Formula, Symmetry, Case, Functional, Result, measured
BaYbSi4N7, P63mc, at 600 K, r²SCAN, frequency below which phonons contribute 50% of κ_L 67 cm⁻¹; frequency below which phonons contribute 90% of κ_L 292 cm⁻¹, -
SrBi2Nb2O9, Cmc2_1, -, r²SCAN, ΔE_hull 0.0 meV/atom; atomization energy per atom 5.69 eV/atom; D_calc 7.13 g/cm^3; E_form (SOC) -2.429 eV/atom, density 7.275 g/cm³ (from XRD lattice parameters)
PdPS, Pbcn, -, r2SCAN+rVV10 and r2SCAN, wavenumber of the most intense Raman band 104 cm⁻¹; percent area of the most intense Raman band 23; scattering efficiency of the strongest Raman line 5900 ×10⁻⁹ per cm per sr; total Raman scattering efficiency 26000 ×10⁻⁹ per cm per sr; mean ε_∞ 12.12, -
CuIn3Sb2Te2, P-4m2, -, r2SCAN+rVV10, formation energy per atom -0.26 eV/atom, -
Mn3B7O13I, F-43c, -, r2SCAN+U and HSE06, largest thickness-shear coupling k² 6.3 %; thin-film piezo coefficient e31f (max.) 0.92 C/m2; energy harvesting figure of merit in the optimum orientation 7.9 GPa, -
Mg2ZnP2, P3m1, -, r2SCAN+SOC, intrinsic carrier concentration n_i at T = 900 K 2.4e+16 cm⁻³, -
austinite (CaZn(AsO4)(OH)), -, -, r²SCAN, highest polar LO phonon frequency 3451 cm⁻¹, -
Ca4SnSe5, C2/m, -, r2SCAN and r2SCAN+rVV10, ε_inf 6.41; ε_ionic 13.5; refractive index n 2.53; birefringence magnitude 0.046; reflectivity below the band gap 0.188; electronic part of the polarisability (α_el) 40.2 Å³ per formula unit, -